Calculations on a neutral vacancy on the chromium sublattice in Cr2Ir in Fd-3m, no. 227 (24-atom supercell, Ir-rich conditions) with HSE (remark: doubtful: it includes the strain energy of another functional's geometry) yield a defect formation energy of 1.61 eV.
With HSE, we obtain for a neutral Cu interstitial in La4Pt3Cu in Pmm2 (32-atom cell, from the pure elements) (remark: doubtful: it includes the strain energy of another functional's geometry) a defect formation energy of 0.88 eV.
With WC, we obtain for a neutral native nitrogen interstitial in N4NbTiW2 in Amm2, no. 38 (24-atom supercell, elemental reference states) (remark: doubtful: it includes the strain energy of another functional's geometry) a defect formation energy of 3.62 eV.
Calculations on neutral hafnium on the vanadium site in Hf2RhV3 in R-3m, no. 166 (24-atom supercell, elemental reference states) with r²SCAN yield a defect formation energy of 0.79 eV.
Calculations on a neutral vacancy on the lanthanum sublattice (site 1 of 5) in AlLa14Y in P4/mmm, no. 123 (32-atom supercell, elemental reference states) with PET-MAD-S 1.6 (machine-learned potential) yield a defect formation energy of 1.02 eV.
Calculations on neutral aluminum on the titanium site (next to 2 Al and 10 Ti) in AlTi7 in Fm-3m, no. 225 (32-atom supercell, Ti-rich conditions) with TM (remark: doubtful: it includes the strain energy of another functional's geometry) yield a defect formation energy of -0.18 eV.
With r²SCAN, we obtain for neutral zirconium on the chromium site in C5CrTi3Zr in R3m, no. 160 (40-atom supercell, elemental reference states) a defect formation energy of -2.53 eV.
Calculations on a neutral Cs vacancy in CsRbAg2HfSe4 in P2 (36-atom cell, from the pure elements) with PET-OMAD-S (machine-learned potential) yield a defect formation energy of 2.60 eV.